Computed values

formula & symmetry & functional & result \\
\hline
PdC$_{10}$N$_{2}$H$_{8}$I$_{2}$Cl$_{2}$ & No. 2 & r2SCAN+rVV10 & nearest neighbours (H–C) 1.08 Å; nearest neighbours (N–C) 1.34 Å; nearest neighbours (C–C) 1.38 Å; nearest neighbours (N–Pd) 2.01 Å; nearest neighbours (C–I) 2.09 Å; nearest neighbours (Pd–Cl) 2.33 Å \\
RbBiVI6 & P312 & r2SCAN+U+rVV10 & nearest neighbours (V–I) 2.88 Å; nearest neighbours (Bi–I) 3.08 Å; nearest neighbours (Rb–I) 3.57 Å \\